Simulation summary

formula; space group; case; functional; remark; result
monoclinic Al3 As4 Ga1 In2 P2; No. 8; -; r2SCAN; -; conduction-band effective mass 0.11 m₀
stannite Ag2ZnSnS4; -; -; GW (G0W0 from r²SCAN); -; theoretical band gap 1.4 eV
orthorhombic Al2 Ca1 S1 Se3; No. 37; -; PBEsol; -; conduction-band effective mass 0.43 m₀
stannite-type Cu2ZnSnSe4; -; biaxial ε_∥ = -1%, (110) plane; r2SCAN; -; lowest ω_opt(Γ) (< 0 if imaginary) 57.70 cm^-1
orthorhombic TaMoN2 (tantalum molybdenum nitride); No. 25; -; PBEsol; without LO-TO splitting; highest phonon wavenumber at q = 0 (without LO–TO splitting) 620 cm^-1
hexagonal RbIrTe2 (rubidium iridium telluride); No. 194; -; SCAN; -; conduction-band effective mass 0.25 m₀
tetragonal B1 Ga3 Sb4; No. 115; -; HSE06; -; cell volume per atom 26 Å³/atom
tetragonal Cl2 Cr1 O2 Sr2; No. 139; -; PBEsol; not the ground state; lowest ω_opt(Γ) (< 0 if imaginary) 92.10 cm^-1